[GGA-PBEsol] Ca3GaN3 (P4/mmm, no. 123): formation enthalpy = -0.78 eV atom⁻¹
[rVV10] CuGaAl (P4/nmm, no. 129): formation enthalpy = -0.12 eV atom⁻¹
[r²SCAN] Ta8CoSi3 (P422, no. 89): formation enthalpy = -0.53 eV atom⁻¹
[LDA] Sc2CuRh3Si4 (C222) (remark: doubtful: it includes the strain energy of another functional's geometry): formation enthalpy = -0.92 eV atom⁻¹